Simulation summary

OH-covered a-SiO2 with 4.1 OH nm⁻², reaction O-H* + O-Ni(acac)* → (O)2Ni* + Hacac (later ligand exchange; following O-H* + Ni(acac)2 → O-Ni(acac)* + Hacac; the grafted Ni is bonded to one O, one OH and one Si of the surface), 1.45 nm² cell; rev-vdW-DF2//r2SCAN+rVV10 (remark: r2SCAN+rVV10 missed its lab check on barriers; a second program differs on some of this step's energies; a spin crossing wasn't calculated; a structure isn't fully relaxed; one patch of a glass that a learned potential made); activation barrier 0.75 eV; ΔE‡_rev (adsorbed products) 0.04 eV